1. ordered SrMg₀.₅Zn₀.₅ (space group Fm-3m): SevenNet-0 (machine-learned potential) K0 20 GPa
2. Fe₃NiPt₂ (space group P4/mmm), (110) surface, 3.7 Å thick film: PBEsol+DMFT maximum PM-phase persistent d-shell moment 2.846 Bohr magnetons, largest instantaneous d-electron local moment 2.983 Bohr magnetons
3. Al₃CuY₂ (space group P3m1), (11-20) surface, 6.6 Å thick film: HSE (remark: doubtful: it includes the strain energy of another functional's geometry) surface energy per unit area 1.36 J/m2
4. double perovskite LaMgNaO₆W (space group C2/m), lead incorporated on the sodium sublattice, site fraction 1/4: r²SCAN+rVV10 net spin magnetic moment per cell 1 Bohr magnetons, maximum atom-resolved spin moment 0.184 Bohr magnetons